gas-phase reaction Sb(NMe2)2 → Sb(NMe2) + NMe2; ωB97M(2)//PBE0-D3(BJ) (remark: not checked against measurements; a ground state's spin is unsure); BDE_298: 212.0 kJ mol⁻¹
zinc-blende indium phosphide; r²SCAN + 3- and 4-phonon and isotope scattering (remark: not checked against measurements); mean inverse phonon lifetime at 0.5 THz and 300 K: 1.3 ns⁻¹; mean inverse phonon lifetime at 1 THz and 300 K: 5.3 ns⁻¹; mean inverse phonon lifetime at 1.5 THz and 300 K: 5.8 ns⁻¹; mean inverse phonon lifetime at 2 THz and 300 K: 20 ns⁻¹; mean inverse phonon lifetime at 3 THz and 300 K: 29 ns⁻¹
the reaction CH2C(CH2)NC* → CH2CCH2* + CN* on Ni/Si-terminated NiSi(111); rev-vdW-DF2; length of the breaking N-C bond in the transition state: 1.99 Å; ν<sub>imag</sub> of the transition state (magnitude, slab frozen): 294 1/cm; net Bader charge on the adsorbate in the activated complex: -1.90 e; ZPVE correction to the forward barrier height: -0.08 eV
gaseous Mo(NH3), name: amminemolybdenum; ωB97M-V//ωB97X-D3(BJ) (remark: a ground state's spin is unsure); spin multiplicity of the lowest electronic state: 7